Simulation summary

Q: What does rev-vdW-DF2 give for the band of the O-H stretch of OH bonded to Hf and Si (one mode per cell) at the reacting site after the step O-H* + Hf(NEtMe)4 → O-Hf(NEtMe)3* + HNEtMe on Q³ α-cristobalite SiO$_2$(101) surface (4.9 SiOH nm⁻²) (lateral cell size 1.6 nm²) (remark: the product may have lower forms)?
A: The average bond length for the stretching mode is 0.977 Å.

Task: estimate the DFT-PBEsol result for the band of the antisymmetric P-H stretch of PH2 bonded to Si (one mode per cell) at the reacting site after the step PH3(g) → PH2* + H* (at two neighbouring top atoms (bare Si and bare Si)) on otherwise H-terminated Si(111) (lateral cell size 1.2 nm²) (remark: the product may have lower forms).
Answer: average bond length for the stretching mode 1.437 Å